Compound; Case; Theory; Remark; Result
BeSiCS; freestanding sheet, bilayer, parallel stacking, S over Be; PBE+D3(BJ); doubtful; ionization potential (IP) 4.90 eV
InS; freestanding sheet, bilayer, parallel stacking, S over S; HSE06@PBE; -; theoretical band gap 2.30 eV
GeSe2; sheet, two layers, parallel, Se over a deeper Se; PBE+D3(BJ); -; "electronic density of states near the Fermi level (within about 0.2 eV) 0.254 states/eV per atom; interlayer binding energy Eb of the two sheets 0.387 J m-2"
BiSbSTe2; sheet, two layers, turned 180°, Te over Te; optB88-vdW; doubtful; CBM depth below vacuum 4.43 eV